{"compound": "sapphire (Al₂O₃)", "system": "defect pair of a Zr-for-Al substitution and interstitial H, charge +1, spin 1/2, about C1 symmetry, nucleus: H with 1 O at 1.59 Å and 1 Zr at 1.93 Å, part of the defect and with the most spin", "method": "r2SCAN on HSE06 geometries", "remark": "this charge is never the stable one", "isotropic hyperfine constant a of the ¹H nucleus [MHz]": 1055, "¹H anisotropic hyperfine constant b (A∥ = a + 2b) [MHz]": 12.7, "∫(ρ↑ − ρ↓) dV over the atom's Voronoi cell [electrons]": 0.526}
{"compound": "zinc-blende InP", "space_group": "F-43m", "system": "O on P's site next to interstitial H, charge +1, spin 1/2, about C3v symmetry, nucleus: H with 1 O at 0.99 Å, part of the defect and with the most spin", "method": "r2SCAN on HSE06 geometries", "remark": "this charge is never the stable one", "isotropic hyperfine constant a of the ¹H nucleus [MHz]": -15.6, "¹H anisotropic hyperfine constant b (A∥ = a + 2b) [MHz]": 19.7, "∫(ρ↑ − ρ↓) dV over the atom's Voronoi cell [electrons]": 0.241}
{"compound": "monoclinic ZrO₂", "system": "defect pair of a Sc-for-Zr substitution and interstitial H, charge +1, spin 1/2, about C1 symmetry, nucleus: H with 1 O at 0.98 Å and 1 Sc at 2.28 Å, part of the defect, 2.66 Å from the atom with the most spin", "method": "DD-PBE0 on HSE06 geometries", "remark": "a lower, rearranged state exists", "isotropic hyperfine constant a of the ¹H nucleus [MHz]": 0.27, "¹H anisotropic hyperfine constant b (A∥ = a + 2b) [MHz]": 2.99, "∫(ρ↑ − ρ↓) dV over the atom's Voronoi cell [electrons]": -0.001}
{"compound": "zircon-type ZrSiO₄", "system": "defect pair of an Al-for-Si substitution and interstitial H, charge -1, spin 1/2, about C1 symmetry, nucleus: H with 1 O at 0.98 Å and 1 Zr at 2.49 Å, part of the defect, 2.49 Å from the atom with the most spin", "method": "PBEsol on HSE06 geometries", "remark": "this charge is never the stable one", "isotropic hyperfine constant a of the ¹H nucleus [MHz]": 9.64, "¹H anisotropic hyperfine constant b (A∥ = a + 2b) [MHz]": 3.04, "∫(ρ↑ − ρ↓) dV over the atom's Voronoi cell [electrons]": 0.014}
{"compound": "2H-AlN", "system": "defect pair of a B-for-Al substitution and interstitial H, charge 0, spin 1/2, about Cs symmetry, nucleus: H with 1 N at 1.02 Å, part of the defect, 1.88 Å from the atom with the most spin", "method": "DD-PBE0 on HSE06 geometries", "remark": "this charge is never the stable one", "isotropic hyperfine constant a of the ¹H nucleus [MHz]": 0.83, "¹H anisotropic hyperfine constant b (A∥ = a + 2b) [MHz]": 7.69, "∫(ρ↑ − ρ↓) dV over the atom's Voronoi cell [electrons]": 0.027}
{"compound": "zinc-blende GaAs", "space_group": "#216", "system": "defect pair of a Sn-for-Ga substitution and interstitial H, charge +1, spin 1/2, about C3v symmetry, nucleus: H with 1 As at 1.56 Å, part of the defect, 4.51 Å from the atom with the most spin", "method": "HSE06 hybrid DFT", "remark": "this charge is never the stable one", "isotropic hyperfine constant a of the ¹H nucleus [MHz]": 289, "¹H anisotropic hyperfine constant b (A∥ = a + 2b) [MHz]": -0.48, "∫(ρ↑ − ρ↓) dV over the atom's Voronoi cell [electrons]": 0.137, "integrated s spin density inside the atomic PAW sphere [electrons]": 0.075, "integrated p spin density inside the atomic PAW sphere [electrons]": -0.001}
{"compound": "cubic Y₂O₃", "space_group": "#206", "system": "defect pair of an Al-for-Y substitution and interstitial H, charge +2, spin 1/2, on the Y site with 6 O at a mean 2.28 Å, about C1 symmetry, nucleus: H with 1 O at 0.98 Å and 2 Y at 2.74 Å, part of the defect, 3.6 Å from the atom with the most spin", "method": "DD-PBE0 on HSE06 geometries", "isotropic hyperfine constant a of the ¹H nucleus [MHz]": -0.33, "¹H anisotropic hyperfine constant b (A∥ = a + 2b) [MHz]": 1.56, "∫(ρ↑ − ρ↓) dV over the atom's Voronoi cell [electrons]": 0.000}